Task: estimate the DFT (r2SCAN) result for ZrV6Sn4 (space group R-3m, #166).
Answer: Zr 4d PDOS per atom integrated over occupied states 3.2, normalized first moment of the occupied Zr 4d projected density of states about EF -2.24 eV, V 3d PDOS per atom integrated over occupied states 4.0, normalized first moment of the occupied V 3d projected density of states about EF -1.66 eV, Sn 5s PDOS per atom integrated over occupied states 1.4 and normalized first moment of the occupied Sn 5s projected density of states about EF -8.31 eV